DFT results

With PBEsol on HSE06 geometries, we obtain for a Sc-on-Hf substitution in hafnium(IV) oxide (Pca2_1) (charge 0, spin 1/2, about C1 symmetry, nucleus: Hf with 7 O at 2.03 to 2.24 Å, 2.24 Å from the atom with the most spin) (remark: a lower, rearranged state exists; the electron may be partly the host's own) a net spin on the atom (in its Voronoi cell) of -0.007 electrons.
Calculations on the complex formed by a Zr monovacancy and a W-on-Hf substitution in hafnium zirconate (Pc) (polar orthorhombic phase, Hf and Zr in alternate (001) planes, charge -1, spin 1/2, about C1 symmetry, nucleus: Hf with 7 O at 2.01 to 2.29 Å, 4.18 Å from the atom with the most spin) with DFT-HSE06 (remark: this charge is never the stable one) yield a net spin on the atom (in its Voronoi cell) of 0.006 electrons, a net p spin on the atom (in its PAW sphere) of 0.001 electrons and a net d spin on the atom (in its PAW sphere) of 0.004 electrons.